Within PET-OMAD-S (machine-learned potential), Ag4Pd2InSb [Immm] is found to have a highest zone-centre vibration of the computed cell of 162.4 cm⁻¹.

Ti₂Ir₅Rh [I4/mmm, no. 139] was studied in LDA (remark: doubtful: it includes the strain energy of another functional's geometry), where its formation energy equals -0.72 eV per atom.

ordered K₀.₅Na₀.₅RuO₃ [C2/c, no. 15] was studied in r2SCAN (remark: not the ground state), where its volume equals 18.6 Å³ per atom.

A film with its surfaces parallel to the (100) planes of RhPdAs (~8 Å thick, indexed on the ordered crystal's axes, outermost Rh replaced by Cu) was studied in PBEsol, where its work function equals 4.90 eV.

Within HSE06, Ti₂In₂N (101̄1) [R3̄m, no. 166] (5.4 Å thick layer) (remark: doubtful: it includes the strain energy of another functional's geometry) is found to have a surface energy of 1.63 J/m².

Within PET-OMat-S (machine-learned potential), CoNi₂Zn [P4/mmm, no. 123] (remark: without LO-TO splitting) is found to have a highest zone-center phonon of 270 cm⁻¹.

A neutral In-on-Pd antisite defect (In_Pd) in HfPd₄In₃ [I4/mmm, no. 139] (pure-element reservoirs, 32-atom supercell) was studied in PET-OMAD-S (machine-learned potential), where its formation energy equals 2.05 eV.

Within r2SCAN+D3(BJ), the neutral Se vacancy (V_Se) (site 2 of 2) in ZrSe₂Br₂ [C2/m, no. 12] (pure-element reservoirs, 30-atom supercell) is found to have a formation energy of 0.39 eV.

Sb substituting for Ge (site 2 of 3) in Ca2Pt3PdGe4 [C222] (1 in 12) was studied in r2SCAN, where its density of states within about 0.4 eV of the Fermi level equals 0.436 states/eV per atom.

Within HISS, GaAl₂P₃ [C222₁, no. 20] is found to have a calculated smallest direct gap of 2.611 eV.

Within r2SCAN+rVV10, Sn substituting for In (next to 2 P and 2 Sb) in In4PAsSb2 [P-4m2] (1 in 16) is found to have a calculated gap between filled and empty levels of 0.000 eV.

Sc₂C (101̄1) [R3̄m, no. 166] (14.1 Å thick layer) was studied in r2SCAN, where its work function equals 2.93 eV.

Within PBEsol, the neutral Cu vacancy (V_Cu) (next to 5 Ag and 7 Cu) in Ag₃Cu₄ [P1, no. 1] (Cu-rich limit, 35-atom supercell) is found to have a formation energy of 1.01 eV.

Within HSE06, Fe₄Co₃Pd (100) [I4/mmm, no. 139] (7.7 Å thick layer) is found to have a magnetic moment of 2.35 μB per atom.

Within r2SCAN, Pt₂AuCu₂Pd₃ [C2/m, no. 12] (remark: doubtful) is found to have an energy of mixing from Pt2AuCu5 and Pt2AuPd5 in the I4/mmm structure of -4.902 meV/atom.

Within r2SCAN, K₂AgVCl₆ [P3̄m1, no. 164] is found to have a lattice constant a of 6.947 Å and a lattice constant c of 6.587 Å.